First-principles data

When neutral V_Co in CoPtSi in F-43m (calculated in a cell of 24 atoms) is calculated with r²SCAN, the mean outward shift of the defect site's first shell of neighbours is 0.013 Å and the largest shift of a host atom is 0.017 Å.
We ran r²SCAN on a neutral N vacancy (site 7 of 8) in Hf6ZrNbN8 in Cm (48-atom cell) and found that its mean outward shift of the defect site's first shell of neighbours is 0.027 Å.